Computed values

[PBEsol] Mn2InGa2 [Cmmm] (remark: not the ground state): bulk modulus = 84 GPa
[optB86b-vdW] BeHg₂Te₃ [Cmc2₁]: electron effective mass m* = 0.04 m₀
[LDA] W2IrRh [Cmmm] (remark: doubtful): average Fermi velocity = 6.659 10⁵ m/s
[HSE06] Ta₃MnRh₄ [I4/mmm]: formation enthalpy = -0.6 eV/atom
[PET-MAD-S 1.6 (machine-learned potential)] LiNbO3-type ZnSnO₃ [R3c], +4.5% strain applied along the [1-100] axis: atomic volume = 11 A^3/atom
[r2SCAN] VPdNi₂Ge₂ [P4mm]: formation enthalpy = -0.3 eV/atom
[PBEsol] LiInTe2 [R-3m]: average DOS within approximately ±0.2 eV of the Fermi level = 0.292 states/eV per atom, average Fermi velocity = 3.510 10⁵ m/s, arithmetic mean of the Voigt and Reuss shear moduli = 20.35 GPa, E_Hill = 51.00 GPa, elastic constant C11 = 70.58 GPa, elastic constant C12 = 24.93 GPa
[SCAN0] BaGeP2 [I-42d]: calculated smallest direct gap = 2.203 eV